Computed values

ZnCo4Ti3 (R-3m) was studied in DFT (r2SCAN), where its length of lattice vector a equals 4.151 Å and its cell parameter along the c axis equals 20.40 Å.
Neutral Cu at an interstitial site in RuBaSbO6 (P312) (calculated in a cell of 27 atoms) was studied in rMS-RPBEl, where its calculated largest eigenvalue gap in the neighborhood of the Fermi level equals 1.589 eV and its calculated highest occupied to lowest unoccupied eigenvalue gap equals 0.599 eV.
Within hybrid DFT (HSE06), Cr-site Fe in CrV3 (P4/mmm) (substituted fraction x = 1/8) is found to have a substitution energy of -0.73 eV.
Pt-site Au (next to 3 Ca, 4 Pt, 3 Sn and 1 Y) in Sn2Pt4YCa (P-6m2) (substituted fraction x = 1/16) was studied in DFT (PBEsol), where its substitution energy equals 0.31 eV.
Within DFT (PBEsol), the (11-20) surface of β-USi2 (P6/mmm) (10.0 Å film) is found to have a calculated band gap Eg of 0.00 eV.
S-site P (next to 1 Ta and 2 V) in VWTa2S8 (Pmm2) (substituted fraction x = 1/16) was studied in rVV10, where its D(E) averaged from about 0.4 eV below to about 0.4 eV above EF equals 0.493 states/eV per atom, its spin polarization near EF equals 2.74 %, its net spin magnetisation per cell equals 2.897 μB and its maximum atom-resolved spin moment equals 0.927 μB.
Within DFT (PBEsol), N-site C (next to 4 Sc) in ordered Sc0.5Al0.5N (R3m) (substituted fraction x = 1/16) is found to have a net spin magnetisation per cell of 1 μB and a maximum atom-resolved spin moment of 0.474 μB.
Within MS-B86bl, In3AgAu2YCa2 (Cm) is found to have a D(E) averaged from about 0.4 eV below to about 0.4 eV above EF of 0.487 states/eV per atom.
Within r²SCAN+D4+SOC, an isolated sheet of InTe (R-3m) (3 layers thick) (remark: doubtful) is found to have a conduction-band effective mass of 0.31 mₑ.
Neutral F at an interstitial site in AlGaCu2O4 (Pmma) (calculated in a cell of 32 atoms) was studied in DFT (PBEsol), where its net spin magnetisation per cell equals 1 μB and its maximum atom-resolved spin moment equals 0.279 μB.
KRb2As (Cmcm) was studied in WC, where its D(E) averaged from about 0.4 eV below to about 0.4 eV above EF equals 0.790 states/eV per atom.
Within DFT (PBEsol), a (100)-oriented Cu3TiHf surface (P4/nmm) (d_slab = 9.5 Å) is found to have a surface energy per unit area of 2.27 J/m2.
Within DFT (PBEsol), the (100) surface of YCo2P2 (P4/nmm) (7.7 Å film) is found to have a D(E) averaged from about 0.2 eV below to about 0.2 eV above EF of 0.651 states/eV per atom.
Within optB88-vdW, a (110)-oriented ZnAgAuPt surface (P4mm) (d_slab = 6.1 Å) is found to have a D(E) averaged from about 0.2 eV below to about 0.2 eV above EF of 0.381 states/eV per atom.
Sc2YLa3O6 (C2/m) was studied in DFT (PBEsol), where its D(E) averaged from about 0.4 eV below to about 0.4 eV above EF equals 0.335 states/eV per atom and its energy relative to the composition-weighted average of LaYO2 and LaScO2 in their R-3m forms equals 4.886 meV per atom.
Within DFT (LDA), Pt-site Co in Ni3PtGeSi3 (R3) (substituted fraction x = 1/4) (remark: doubtful: it includes the strain energy of another functional's geometry) is found to have a substitution energy of -0.83 eV.